Computed values

| Crystal | Case | Functional | Remark | Result |
|---|---|---|---|---|
| amorphous SiO₂ with 4.1 OH per 100 Å² of surface | MoO2Cl2 adsorbed on a full inhibitor layer of pivalic acid (bound by tBuCOOH + OH* → C5H9O2* + H2O; 2.8 per nm²), in-plane cell area 1.45 nm², pressure of the gas 10 Pa | transition-state theory on rev-vdW-DF2//r²SCAN+rVV10 | not checked against measurements; one patch of a glass that a learned potential made; the slab has a lower form; with estimated vibrations | log10 θeq of the intact molecule at 400 °C, neglecting reactions -10.0 |
| amorphous Al₂O₃ with 7.2 OH per 100 Å² of surface | MoCl5 adsorbed on a full inhibitor layer of bis(dimethylamino)dimethylsilane (bound by SiMe2(NMe2)2 + H* → SiC4H12N* + C2H7N; 1.8 per nm²), in-plane cell area 1.11 nm², pressure of the gas 10 Pa | transition-state theory on r²SCAN+rVV10 | not checked against measurements; it binds more strongly between the inhibitors; one patch of a glass that a learned potential made; the slab has a lower form; with estimated vibrations | log10 θeq of the intact molecule at 400 °C, neglecting reactions -8.5 |
| TiN(111) surface with 1 ML of F at the lattice positions of the next N layer | Mo(CO)6 adsorbed, in-plane cell area 0.93 nm², pressure of the gas 10 Pa | transition-state theory on r²SCAN+rVV10 | not checked against measurements | log10 θeq of the intact molecule at 250 °C, neglecting reactions -9.5 |
| amorphous TiO₂ with 4.1 OH per 100 Å² of surface | bis(ethylcyclopentadienyl)ruthenium adsorbed on a full inhibitor layer of bis(dimethylamino)dimethylsilane (bound by SiMe2(NMe2)2 + H* → SiC4H12N* + C2H7N; 2.0 per nm²), less one molecule per cell,, in-plane cell area 1.46 nm², pressure of the gas 10 Pa | transition-state theory on optB88-vdW//r²SCAN+rVV10 | not checked against measurements; one patch of a glass that a learned potential made; with estimated vibrations | log10 θeq of the intact molecule at 250 °C, neglecting reactions -3.0 |